First-principles data

second transition state of Al-P bond rupture in the wet etching of AlP by aqueous OH⁻ (cluster model Al(OH)2(H2O)-PH2), 3 further explicit waters, etchant at 1 mol/L, hydrolysis; at this point: H transfer | ωB97M-V/SMD//B3LYP-D4 | intrinsic atomic orbital (IAO) charge on the Al center 1.54 e | IAO charge on the leaving P -0.56 e